First-principles data

Task: estimate the HSE06 on r2SCAN geometries result for a Ga atom (bonded to 4 O; 2.53 Å from the defect) at an O vacancy (charge +2; the missing O was bonded to 2 Ga and 2 Zn; nearest metals Zn at 1.8 Å, Zn at 2.5 Å, Ga at 2.5 Å, Ga at 2.6 Å and Zn at 3.5 Å) in amorphous InGaZnO4 with a low mass density of 5.24 g cm⁻³ (remark: such values missed their lab check; a learned potential made the glass; includes a lasting rearrangement of the glass).
Answer: ⁷¹Ga quadrupolar coupling constant C_Q -24.2 MHz

Q: What does DFT-r2SCAN give for a Ga atom (bonded to 4 O at 1.82 to 1.86 Å) in amorphous GaZnO_x (Ga/Zn = 2/1) (quenched, defect-free, sample ID 2) (remark: such values missed their lab check; a learned potential made the glass)?
A: The ⁷¹Ga quadrupolar coupling constant C_Q is 7.4 MHz and the asymmetry ηQ of the quadrupole coupling tensor is 0.72.

Task: estimate the DFT-r2SCAN result for a Ga atom (bonded to 4 O and 1 H; to 4 O without the defect; 1.73 Å from the defect) at an O vacancy holding two H (charge 0; as two H on metals; the missing O was bonded to 2 Ga and 1 Zn; nearest metals Ga at 1.8 Å, Zn at 1.9 Å, Ga at 2.2 Å, Zn at 3.2 Å and Ga at 3.2 Å) in amorphous GaZnO_x (Ga/Zn = 1/1) (remark: such values missed their lab check; a learned potential made the glass).
Answer: ⁷¹Ga quadrupolar coupling constant C_Q 9.8 MHz and asymmetry ηQ of the quadrupole coupling tensor 0.85

Q: What does LAK on r2SCAN geometries give for a Ga atom (bonded to 4 O; to 5 O without the defect; 2.30 Å from the defect) at an O vacancy (charge +2; the missing O was bonded to 3 In and 1 Ga; nearest metals In at 2.2 Å, Ga at 2.3 Å, In at 2.3 Å, In at 2.8 Å and Ga at 3.1 Å) in amorphous InGaO_x (In/Ga = 3/1) (remark: such values missed their lab check; a learned potential made the glass)?
A: The ⁷¹Ga quadrupolar coupling constant C_Q is 17.8 MHz.

Q: What does DFT-r2SCAN give for a Ga atom (neighbours O at 1.80, 1.82 and 1.84 Å; H at 1.71 Å; nearest metal Zn at 2.89 Å; 1.71 Å from the defect) at an O vacancy holding one H (charge +1; as H on metal; the missing O was bonded to 1 Ga and 2 Zn; nearest metals Zn at 1.9 Å, Ga at 1.9 Å, Zn at 2.3 Å, Zn at 3.5 Å and In at 3.6 Å) in amorphous multicomponent oxide with In, Ga and Zn cations in a mole ratio of 1:1:4 (remark: such values missed their lab check; a learned potential made the glass)?
A: The ⁷¹Ga quadrupolar coupling constant C_Q is -17.2 MHz and the asymmetry ηQ of the quadrupole coupling tensor is 0.78.

Task: estimate the LAK on r2SCAN geometries result for a Ga atom (bonded to 4 O; to 5 O without the defect; 2.49 Å from the defect) at an O vacancy (charge 0; the missing O was bonded to 1 In, 2 Ga and 1 Zn; nearest metals Ga at 1.6 Å, In at 1.7 Å, Ga at 2.5 Å, Zn at 2.6 Å and In at 3.8 Å) in amorphous In-Ga-Zn oxide (In:Ga:Zn = 1:2:1) (remark: such values missed their lab check; a learned potential made the glass).
Answer: ⁷¹Ga quadrupolar coupling constant C_Q -23.2 MHz

Q: What does HSE06 on r2SCAN geometries give for a Ga atom (bonded to 5 O; 2.41 Å from the defect) at interstitial H (charge +1; as a hydroxyl; nearest metals Zn at 2.3 Å, Ga at 2.4 Å, Zn at 2.7 Å, In at 2.8 Å and Ga at 2.9 Å) in amorphous multicomponent oxide with In, Ga and Zn cations in a mole ratio of 3:1:2 (remark: such values missed their lab check; a learned potential made the glass)?
A: The ⁷¹Ga quadrupolar coupling constant C_Q is -15.5 MHz.

Task: estimate the LAK on r2SCAN geometries result for a Ga atom (with a share of the trapped electrons; neighbours O at 1.82, 1.88 and 1.89 Å; nearest metal Ga at 2.59 Å; 1.58 Å from the defect) at an O vacancy (charge 0; the missing O was bonded to 2 Ga and 1 Zn; nearest metals Ga at 1.4 Å, Ga at 1.6 Å, Zn at 1.7 Å, Zn at 3.3 Å and Zn at 3.4 Å) in amorphous GaZnO_x (Ga/Zn = 1/5) (remark: such values missed their lab check; a learned potential made the glass; the sign means little, as η is near 1).
Answer: ⁷¹Ga quadrupolar coupling constant C_Q -9.8 MHz and asymmetry ηQ of the quadrupole coupling tensor 0.90

Task: estimate the HSE06 on r2SCAN geometries result for a Ga atom (bonded to 5 O at 1.89 to 2.00 Å) in amorphous Ga2O3 (a-Ga2O3) (quenched, defect-free, sample ID 1) (remark: such values missed their lab check; a learned potential made the glass).
Answer: ⁷¹Ga quadrupolar coupling constant C_Q 18.8 MHz

Task: estimate the DFT-r2SCAN result for a Ga atom (with a share of the trapped electrons; neighbours O at 1.82, 1.94 and 2.02 Å; nearest metal Zn at 2.34 Å; 2.41 Å from the defect) at interstitial H (charge -1; as a hydroxyl; nearest metals Ga at 2.4 Å, In at 2.7 Å, In at 2.7 Å, In at 2.8 Å and In at 2.8 Å) in amorphous multicomponent oxide with In, Ga and Zn cations in a mole ratio of 2:1:1 (remark: such values missed their lab check; a learned potential made the glass; metals trap two of the electrons, and in HSE06 such forms are almost never as stable as charge +1).
Answer: ⁷¹Ga quadrupolar coupling constant C_Q -34.7 MHz and asymmetry ηQ of the quadrupole coupling tensor 0.46

Q: What does LAK on r2SCAN geometries give for a Ga atom (neighbours O at 1.86, 1.89, 1.98 and 2.03 Å; H at 1.69 Å; nearest metal Ga at 2.96 Å; 1.69 Å from the defect) at an O vacancy holding one H (charge +1; as H on metal; the missing O was bonded to 1 In and 3 Ga; nearest metals Ga at 2.0 Å, In at 2.3 Å, Ga at 2.4 Å, Ga at 2.9 Å and In at 3.6 Å) in amorphous InGaO_x (In/Ga = 1/5) (remark: such values missed their lab check; a learned potential made the glass)?
A: The ⁷¹Ga quadrupolar coupling constant C_Q is -9.5 MHz and the asymmetry ηQ of the quadrupole coupling tensor is 0.42.

Q: What does HSE06 on r2SCAN geometries give for a Ga atom (bonded to 4 O; 3.74 Å from the defect) at an O vacancy (charge 0; the missing O was bonded to 3 Ga; nearest metals Ga at 1.5 Å, Ga at 1.6 Å, Ga at 2.2 Å, Ga at 3.4 Å and Ga at 3.7 Å) in amorphous GaZnO_x (Ga/Zn = 5/1) (remark: such values missed their lab check; a learned potential made the glass; the sign means little, as η is near 1)?
A: The ⁷¹Ga quadrupolar coupling constant C_Q is -24.0 MHz.